First-principles data

r²SCAN predicts that a neutral mercury-site vacancy in beta-HgCrO4 (Hg-rich regime) has a formation energy of 3.56 eV.
r²SCAN predicts that a neutral fluorine-site vacancy in orthorhombic CuAl2Si2O7F2 (Pnma) (F-rich regime) has a formation energy of 4.92 eV.
r²SCAN predicts that a neutral zinc-site vacancy in cubic Zn4OS3 (P-43m) (Zn-rich regime) has a formation energy of 4.09 eV.
r²SCAN+rVV10 gives a neutral oxygen-site vacancy in monoclinic SrBi2O4 (C2/m) (4i site at (0.21, 0, 0.85), O-rich conditions) a formation energy of 3.57 eV.
r²SCAN predicts that a neutral niobium-site vacancy in sulvanite-type Cu3NbSe4 (Nb-rich regime) has a formation energy of 5.53 eV.
r²SCAN predicts that a neutral Mo vacancy in Ti3MoN4 (Pm-3m) (Mo-rich) (remark: Another defect let the crystal relax to a form that is 8 meV per atom lower, so the crystal may be unstable, though in a metal so small a gain may come from the sampling of k-points) has a formation energy of -1.15 eV.
r²SCAN+U gives a neutral oxygen-site vacancy in trirutile NiTa2O6 (under O-rich conditions, 8j site with fractional coordinates 0.3, 0.3, 0.33) a formation energy of 6.43 eV.
r²SCAN predicts that a neutral ruthenium-site vacancy in 4H-BaRuO3 (P63/mmc) (Ru-rich regime) has a formation energy of 1.26 eV.
r²SCAN predicts that a neutral oxygen-site vacancy in trigonal Sr3Ga3SbSi2O14 (P321) (at (0.09, 0.22, 0.77), Wyckoff 6g, in the O-rich regime) has a formation energy of 4.31 eV.
r²SCAN predicts that a neutral iridium-site vacancy in orthorhombic Ca6Ir2Ag (Immm) (4i site at (0, 0, 0.38), Ir-rich conditions) has a formation energy of 1.04 eV.
r²SCAN gives a neutral aluminum-site vacancy in tetragonal Fe6AlSi (P4/mmm) (Al-rich regime) a formation energy of 2.78 eV.
r²SCAN gives a neutral Ge vacancy in Nd2CdGe2 (P4/mbm) (Ge-rich) a formation energy of 2.00 eV.
r²SCAN gives a neutral Zr vacancy in Zr3Ge (P42/n) (site 8g at 0.03 0.57 0.24, Zr-rich) a formation energy of 2.70 eV.
r²SCAN predicts that a neutral cobalt-site vacancy in orthorhombic La3CoAg2 (Cmmm) (Co-rich regime) (remark: Another defect let the crystal relax to a form that is 34 meV per atom lower, so the crystal is unstable at 0 K, and these numbers are for the undistorted form) has a formation energy of -0.36 eV.
r²SCAN predicts that a neutral Mg vacancy in MgCN2 (R-3m) (Mg-rich) has a formation energy of 7.13 eV.
r²SCAN+rVV10 gives a neutral lanthanum-site vacancy in hexagonal La3TiSb5 (P63/mcm) (La-rich regime) a formation energy of 4.27 eV.
r²SCAN gives a neutral tellurium-site vacancy in hexagonal Sc6FeTe2 (P-62m) (Te-rich regime) a formation energy of 4.35 eV.
r²SCAN gives a neutral Ba vacancy in Ba5Al5Sn (P-6m2) (site 2i at 2/3 1/3 0.2, Ba-rich) a formation energy of 1.54 eV.
r²SCAN gives a neutral W vacancy in D019 WCo3 (P63/mmc) (W-rich) a formation energy of 3.21 eV.
r²SCAN gives a neutral Sr vacancy in Sr5(BO3)3F (Pnma) (site 8d at 0.03 0.61 0.25, Sr-rich) a formation energy of 9.59 eV.
r²SCAN gives a neutral magnesium-site vacancy in rhombohedral Cu3Mg2SbO6 (R-3c) (Mg-rich regime) a formation energy of 6.43 eV.
r²SCAN gives a neutral Pd vacancy in Fe3Pd8 (C2/m) (site 4i at 0.45 0 0.18, Pd-rich) a formation energy of 1.30 eV.
r²SCAN predicts that a neutral barium-site vacancy in tetragonal Ba2HfO4 (I4/mmm) (Ba-rich regime) has a formation energy of 8.53 eV.
r²SCAN+rVV10 predicts that a neutral magnesium-site vacancy in tetragonal MgInAlSe4 (I-4) (Mg-rich regime) has a formation energy of 5.06 eV.